Calculated properties

| compound | space group | system | functional | remark | result |
|---|---|---|---|---|---|
| pristine NiSi(010) in the Pnma setting with b as the smallest lattice parameter | - | Si atom (bonded to 2 Cl, and to 2 Si of the surface) of intact adsorbed SiCl2, coverage 0.89 per nm² | r²SCAN on r²SCAN+rVV10 geometries | the thin slab distorts; the surface is metastable, as it has a lower form; at best metastable, as a reacted form is lower | Bader charge of Si (ground state) 1.14 e; Bader charge of Si (with the core hole, counting its charge) 0.27 e; adsorbate's gain of Bader electrons with the core hole (which overstates the charge transfer) 1.40 |
| adsorbate-free β-Si3N4(0001) | - | surface Si atom (bonded to 3 N, and to F of the adsorbate; 0.3 Å below the adsorbate-free surface's top heavy atom; one of 3 alike) beside reacted MoF6 (split into F3Mo (on N) and 3 × F (on Si)), coverage 0.67 per nm² | r²SCAN on r²SCAN+rVV10 geometries | the surface is metastable, as it has a lower form; other products may be lower | Bader charge of Si (ground state) 3.09 e; Bader charge of Si (with the core hole, counting its charge) 3.09 e; range of the initial-state Si 2p3/2 shifts over the like atoms (highest less lowest) 0.29 eV |
| zinc-blende GaAs | F-43m | Mg on Ga's site next to Si on As's site, charge 0, atom: Si with 3 Ga at 2.37 to 2.38 Å and 1 Mg at 2.76 Å, part of the defect | r²SCAN | - | Bader charge of Si (ground state) -0.36 e |
| 4H-SiC | P63mc, No. 186 | scandium–vacancy complex (Sc_Si–Vac_C), 4H polytype, charge -1, on the C site with 4 Si at 1.88 to 1.90 Å and the Si site with 4 C at 1.88 to 1.89 Å, atom: Si with 3 C at 1.90 to 1.91 Å, 1.9 Å from the defect | r²SCAN | the ground state's spin is unsure; the vacancy's electrons may be shared out unevenly | Bader charge of Si (ground state) 1.62 e; change in the Bader charge of Si (from the perfect crystal) -1.11 e |
| clean (-111)-oriented monoclinic HfO2 surface | - | Si atom (bonded to 3 H and Si, and to O of the surface) of intact adsorbed Si2H6, coverage 0.76 per nm² | r²SCAN on r²SCAN+rVV10 geometries | at best metastable, as a reacted form is lower | Bader charge of Si (ground state) 2.48 e; Bader charge of Si (with the core hole, counting its charge) 1.39 e; adsorbate's gain of Bader electrons with the core hole (which overstates the charge transfer) 0.37 |
| Si(100)-(2×1), with one H on each dimer atom | - | surface Si atom (bonded to 3 Si, and to Mn of the adsorbate; 0.1 Å above the adsorbate-free surface's top heavy atom) beside the adsorbed product of the step Si-H* + MnCp2 → Si-Mn(C5H5)* + CpH, coverage 0.85 per nm² | r²SCAN on r²SCAN+rVV10 geometries | the product may have lower forms | Bader charge of Si (ground state) -0.09 e; Bader charge of Si (with the core hole, counting its charge) -1.36 e |